With DFT (r2SCAN), we obtain for an added Zn atom in a-HfO$_2$ (q = +2, average of the lowest-energy sites of the cells) (remark: this method missed its lab check; a learned potential made the glass) a separation of the zinc atom from its closest neighbor of 1.90 Å.
With DFT (r2SCAN), we obtain for Zn on Al's site at the Al core of the 30° Shockley partial in AlSb (space group F-43m) (Burgers vector 1/6⟨112⟩, line along ⟨110⟩, glide plane (111), core structure: glide set, with its core atoms paired along the line, one defect per 17.5 Å of line) a Zn nearest-neighbour distance at the dislocation core (q = -1) of 2.66 Å, a Löwdin atomic charge of Zn at the dislocation core (defect charge state -1) of 1.16 e, a distance from the dislocation core center to the most stable site, q = -1 of 3.8 Å and an excess Voronoi volume, in the undecorated dislocation core, of the lowest-energy site for defect charge -1 of 4.5 %.
Calculations on an extra Zn atom in amorphous La2O3 (charge +1, mean over cells' lowest sites) with DFT (r2SCAN) (remark: this method missed its lab check; a learned potential made the glass; charge or spin leaves the guest in some cells) yield a separation of the zinc atom from its closest neighbor of 1.95 Å.